We ran r2SCAN+rVV10 + transition-state theory with a kT/h prefactor on three-coordinated Si defect (2 × Si, 1 × O neighbors) near the interface of Si(001) with SiO$_2$ (1.2 Å into the Si from interface 1, total charge 0, reaction: Si-F + H2O → Si-OH + HF) (remark: one path at one site in one model; not checked against measurements) and found that its log10 k$_f$ (k$_f$ in s⁻¹, ZPE-corrected) at 125 °C is -4.5, its log10 k$_f$ (k$_f$ in s⁻¹, ZPE-corrected) at 400 °C is 2.8, its common logarithm of the zero-point-corrected back-reaction rate in s⁻¹ at 125 °C is 0.3 and its common logarithm of the zero-point-corrected back-reaction rate in s⁻¹ at 400 °C is 5.7.
When the reaction HCl(g) → HCl(surface, split or whole) on β-Si$_3$N$_4$(10$\bar{1}$0) bearing 4.5 NH$_2$ and 4.5 NH per nm², following the adsorption of 0.8 HCl per nm² (1.32 nm² surface cell) is calculated with HSE06//r2SCAN+rVV10 (remark: not checked against measurements), the mean ΔE$_{rxn}$ from zero up to this coverage is -1.28 eV.
We ran r2SCAN+rVV10 on the reaction O-H* + WF6 → O-WF5* + HF (first ligand exchange) on OH/H$_2$O-terminated GaN(0001) in a 3:1 ratio over all outermost Ga atoms (1.05 nm² surface cell) (remark: other bonds change too; the polar slab has an unscreened field) and found that its ΔZPE‡ (transition state minus adsorbed state) is -0.11 eV, its ZPE(TS) − ZPE(separated reactants) is -0.03 eV, its ZPE(adsorbed state before reaction) − ZPE(separated reactants) is 0.08 eV and its ZPE contribution to the overall reaction energy, with reactants and products both at infinite separation is -0.09 eV.
When polar orthorhombic HfO$_2$ (space group Pca2_1) with 6.25% of the cations replaced by Y and 3.12% by Mo (σ = 0, one Hf$_{29}$Y$_2$MoO$_{64}$ SQS supercell, coherent polarization reversal with polar/spacer layer exchange) is calculated with r2SCAN (remark: not checked against measurements), the energy difference between the reversed and initial states at fixed dopant positions is 2.0 meV per formula unit and the ½ΔP on switching, c-axis component is 51.2 μC/cm2.
When polar orthorhombic ZrO$_2$ (space group Pca2_1) with 6.25% of the cations replaced by Sr and 12.5% by Ta (unstressed, one Zr$_{26}$Ta$_4$Sr$_2$O$_{64}$ SQS, uniform polarization inversion, polar → tetragonal → reversed polar) is calculated with r2SCAN (remark: not checked against measurements; probably an upper bound; the tetragonal structure is distorted), the polarization reversal barrier is 33.1 meV per formula unit.
When Ir on Cd's site in zinc-blende CdTe in F-43m is calculated with r2SCAN+rVV10 (remark: this charge state isn't settled), the QTAIM charge of the Ir atom with the defect in the +1 charge state is -0.24 e.
When an O atom (bonded to 4 In; 3.54 Å from the defect) at an O vacancy with one H 2.8 Å away (charge -1; as H on metal; the missing O was bonded to 4 In; the metals nearest to the vacant site are In at 1.8 Å, In at 2.1 Å, In at 2.1 Å, In at 2.6 Å and In at 3.7 Å) in am-In$_2$O$_3$ is calculated with LAK on r2SCAN geometries (remark: such values missed their lab check; a learned potential made the glass; it may ionize in a larger cell; metals trap two of the electrons, and in HSE06 such forms are almost never as stable as charge +1), the NQCC C_Q for ¹⁷O is 2.10 MHz.
When the oxidative addition reaction MoI$_4$ + N$_2$H$_4$ → Mo(NH$_2$)$_2$I$_4$ in the gas phase is calculated with CCSD(T)//ωB97X-D3(BJ) (remark: the same calculation in ωB97M-V missed its lab check on transition metals' reaction enthalpies), the ΔH$_{rxn}$ at 298 K is -76.1 kJ/mol.
When the band of the O-H stretch of OH bonded to Si and Zr (one mode per cell) at the reacting site after the step Zr-O-H* + Hf(NMe2)4 → Zr-O-Hf(NMe2)3* + HNMe2 (earlier: ZrCl4 binds at O-H and loses Cl as HCl, then H2O replaces the grafted group's Cl with OH, releasing HCl (three times)) on α-cristobalite SiO$_2$(101) slab bearing 4.9 single silanols (≡Si-OH) per square nanometer of surface (cell area 1.6 nm²) is calculated with rev-vdW-DF2 (remark: such values missed their lab check in r2SCAN+rVV10; the product may have lower forms), the ν̃_harm is 3499 cm-1.
We ran r2SCAN+rVV10 on the reaction Si-OH + CH3OH → Si-OCH3 + H2O of one molecule with one Si-OH bond in amorphous SiO$_2$ (OH/Si = 1/6, modeled as Si$_{36}$O$_{75}$H$_6$) (at one 1.61 Å bond picked for a low transition state, with the attacked Si bonded to 4 O, and the leaving O to 1 H and 1 Si at an angle of 121° to the bond, before the molecule comes) (remark: the glass is a bond-switching model) and found that its partial charge of the attacked silicon from Bader analysis is 3.25 e and its q$_{Bader}$(leaving O) is -1.47 e.
We ran r2SCAN+rVV10 on SiMe3(OH) adsorbed on bare monoclinic ZrO2(-111) (coverage 0.75 × 10¹⁴ cm⁻², molecular state) (remark: at best metastable, as a reacted form is lower in r2SCAN+rVV10) and found that its q$_{ads}$ (Bader, net) is -0.01 e and its E$_{vac}$(after adsorption) − E$_{vac}$(before adsorption) is -0.49 eV.
We ran HSE06 on a Hf substitutional on Ga in cubic GaP (charge 0, spin 1/2, about D2 symmetry, nucleus: Ga with 4 P at 2.35 to 2.36 Å, 3.9 Å from the atom with the most spin, mean of 4 alike, the higher in isotropic coupling's size of 2 such) and found that its atomic spin population (Voronoi partitioning) is 0.011 electrons, its s-orbital spin population in the atom's PAW sphere is 0.006 electrons and its p-projected spin magnetization within the atom's PAW sphere is 0.004 electrons.